Calculated properties

Task: estimate the DFT (r2SCAN) result for La2Zn3GaAl4 (P-4m2).
Answer: Drude plasma energy ħΩ_p 3.70 eV, r.m.s. Fermi speed 6.65 ×10⁵ m/s, product of electrical resistivity ρ and carrier mean free path λ 27.2 ×10⁻¹⁶ Ω m², minimum unscreened plasma frequency 2.41 eV, ωp,max 4.19 eV and product of resistivity and electron mean free path along the most favourable axis 22.4 ×10⁻¹⁶ Ω m²

Task: estimate the DFT (r2SCAN) result for tetragonal AgYO (P4/nmm).
Answer: Drude plasma energy ħΩ_p 1.62 eV, r.m.s. Fermi speed 4.67 ×10⁵ m/s, product of electrical resistivity ρ and carrier mean free path λ 101 ×10⁻¹⁶ Ω m², minimum unscreened plasma frequency 0.66 eV, ωp,max 1.93 eV and product of resistivity and electron mean free path along the most favourable axis 75.0 ×10⁻¹⁶ Ω m²

Task: estimate the r²SCAN+U result for Na3NiOs2O9 (P-3m1).
Answer: Drude plasma energy ħΩ_p 1.65 eV, r.m.s. Fermi speed 2.80 ×10⁵ m/s, product of electrical resistivity ρ and carrier mean free path λ 53.6 ×10⁻¹⁶ Ω m², minimum unscreened plasma frequency 0.60 eV, ωp,max 1.98 eV and product of resistivity and electron mean free path along the most favourable axis 37.8 ×10⁻¹⁶ Ω m²

Q: What does DFT (r2SCAN) give for Sc2Cr4Co3C3 (C2/c)?
A: The Drude plasma energy ħΩ_p is 2.36 eV, the r.m.s. Fermi speed is 1.89 ×10⁵ m/s, the product of electrical resistivity ρ and carrier mean free path λ is 18.1 ×10⁻¹⁶ Ω m², the minimum unscreened plasma frequency is 1.29 eV, the ωp,max is 2.81 eV and the product of resistivity and electron mean free path along the most favourable axis is 13.1 ×10⁻¹⁶ Ω m².